First-principles data

LaAgSn [P6̄m2] by HSE06 -> calculated band-gap energy 0.00 eV
Li2MnV(PO4)2 [P21/m] by HSE06 -> calculated band-gap energy 3.80 eV
TmYAg2Te4 [Cmm2] by HSE06 (remark: 4f levels left out) -> calculated band-gap energy 1.41 eV
Sc₃NTe₃ [P2₁/c] by HSE06 -> calculated band-gap energy 1.28 eV
Cr2Fe3Ge2 [R3m] by HSE06 -> calculated band-gap energy 0.00 eV
AgBiNiF₆ [P3̄1c] by HSE06 -> calculated band-gap energy 4.52 eV
Tm₁₀S₁₉ [P4₂/n] by r2SCAN (remark: 4f levels left out) -> calculated band-gap energy 0.80 eV
Tl₄RhSbCl₁₂ [P4/mmm] by HSE06 -> calculated band-gap energy 1.47 eV
CrV₂Te₄ [Cm] by HSE06 -> calculated band-gap energy 0.00 eV
NaNbOCl4 [C2] by r2SCAN+rVV10 -> calculated band-gap energy 2.69 eV
BaSrMnS₃ [Cmcm] by HSE06 -> calculated band-gap energy 2.77 eV
TaCu3Po4 [P-43m] by r2SCAN+rVV10 -> calculated band-gap energy 0.97 eV
Tl₂TeBr [Cmcm] by r2SCAN+rVV10 -> calculated band-gap energy 0.00 eV
HgZnGeS₄ [I4̄] by HSE06 -> calculated band-gap energy 2.41 eV
CsSn [P4̄3n] by HSE06 -> calculated band-gap energy 1.61 eV
Tl₂PtBrCl₃ [Amm2] by HSE06 -> calculated band-gap energy 2.24 eV
BaB₄O₇ [Pnma] by HSE06 -> calculated band-gap energy 8.39 eV
Ba₄SnP₄ [P4₂/nmc] by r2SCAN+rVV10 -> calculated band-gap energy 0.63 eV
C₉H₁₇B₉FeO₂ [P1̄] by HSE06 -> calculated band-gap energy 3.89 eV
YHI₂ [R3m] by r2SCAN+rVV10 -> calculated band-gap energy 3.14 eV
ErAgP₂Se₆ [P3̄1c] by HSE06 (remark: 4f levels left out) -> calculated band-gap energy 2.47 eV
SrCaSn [F-43m] by HSE06 -> calculated band-gap energy 1.04 eV
Tl₃PmSe₃ [P2₁/m] by HSE06 (remark: 4f levels left out) -> calculated band-gap energy 1.46 eV
Rb₂Cu(SO₄)₂·6H₂O [P2₁/c] by r2SCAN -> calculated band-gap energy 1.48 eV